Task: estimate the vdW-DF-C09 result for the Cu$_{2}$GeSeTe$_{2}$(100) surface (Imm2) (8.5 Å film) (remark: doubtful: it includes the strain energy of another functional's geometry).
Answer: surface energy σ 0.56 J m⁻²

Task: estimate the r2SCAN+D3(BJ)-ATM+SOC result for the Y$_{6}$In$_{2}$C(111) surface (Fm$\bar{3}$m) (16.8 Å film) (remark: doubtful: it includes the strain energy of another functional's geometry).
Answer: surface energy σ 1.15 J m⁻²

Q: What does HSE06 hybrid DFT give for the Ba$_{2}$SrTaO$_{6}$(010) surface (C2/m) (6.0 Å film) (remark: doubtful: it includes the strain energy of another functional's geometry)?
A: The surface energy σ is 0.80 J m⁻².

Task: estimate the DFT (PBEsol) result for the L12 MnPd$_{3}$(111) surface (Pm$\bar{3}$m) (11.1 Å film).
Answer: surface energy σ 1.71 J m⁻²

Task: estimate the r2SCAN meta-GGA result for the (10-10) surface of HgBi2 (P-3m1) (7.8 Å film).
Answer: surface energy σ 0.41 J m⁻²

Q: What does optB88-vdW give for the (110) surface of Sc5Ir4In (P4/mmm) (4.4 Å film) (remark: doubtful: it includes the strain energy of another functional's geometry)?
A: The surface energy σ is 1.73 J m⁻².

Task: estimate the DFT-LDA result for the YSc$_{2}$Ni$_{3}$(110) surface (P4/mmm) (9.0 Å film) (remark: doubtful: it includes the strain energy of another functional's geometry).
Answer: surface energy σ 1.38 J m⁻²

Q: What does DFT (PBEsol) give for the SnTe$_{3}$(110) surface (P4/mmm) (9.4 Å film)?
A: The surface energy σ is 0.22 J m⁻².

Task: estimate the HSE06 hybrid DFT result for the (010) surface of Au2Zn3 (Fdd2) (13.2 Å film) (remark: doubtful: it includes the strain energy of another functional's geometry).
Answer: surface energy σ 0.94 J m⁻²

Task: estimate the r2SCAN meta-GGA result for the RbTlI$_{2}$(11$\bar{2}$0) surface (R3m) (12.3 Å film).
Answer: surface energy σ 0.16 J m⁻²

Task: estimate the PET-OMAD-S (machine-learned potential) result for the Sc$_{3}$InN$_{4}$(100) surface (I4/mmm) (4.5 Å film).
Answer: surface energy σ 1.11 J m⁻²

Q: What does DFT (PBEsol) give for the LaZnAl(100) surface (Imm2) (9.2 Å film)?
A: The surface energy σ is 1.21 J m⁻².

Task: estimate the EAM (force field) result for the Fe$_{2}$PtPdNi$_{2}$(110) surface (P4/mmm) (3.7 Å film).
Answer: surface energy σ 2.05 J m⁻²

Q: What does PET-OMAD-S (machine-learned potential) give for the BaMgAu$_{2}$Zn$_{2}$(10$\bar{1}$0) surface (P$\bar{3}$m1) (7.8 Å film)?
A: The surface energy σ is 0.74 J m⁻².

Task: estimate the r2SCAN+D3(BJ)-ATM result for the (010) surface of TaO2 (P21/c) (7.2 Å film).
Answer: surface energy σ 1.48 J m⁻²

Q: What does HSE12 give for the Sc$_{2}$HfB$_{6}$(10$\bar{1}$0) surface (P6/mmm) (9.4 Å film) (remark: doubtful: it includes the strain energy of another functional's geometry)?
A: The surface energy σ is 3.38 J m⁻².